First-principles data

Q: What does ωB97X-V give for the product complex (PC) for the ligand exchange NiCl2(g) + AlI3(g) → NiClI(g) + AlClI2(g) (spin multiplicity 3)?
A: The distance between the Ni and Cl atoms whose bond is broken in the reaction is 2.42 Å, the Ni-Cl MBO (bond broken on reaction) is 0.46, the distance between the Al and I atoms whose bond is broken in the reaction is 5.14 Å, the Al-I MBO (bond broken on reaction) is 0.00, the distance between the Ni and I atoms that become bonded in the reaction is 2.41 Å and the nickel-iodine bond order from Mayer analysis for the bond that the reaction forms is 1.27.